Simulation summary

Within HSE06 hybrid DFT, Se-site H (H_Se) in tetragonal magnesium zinc selenide (MgZnSe2) in P-4m2 (ordered alloy) is found to have a d_NN(H–Mg) at q = +1 of 1.87 Å, a H dopant offset from the lattice site at q = +1 of 0.82 Å, a d_NN(H–Mg) at q = -1 of 1.79 Å and a H dopant offset from the lattice site at q = -1 of 1.43 Å.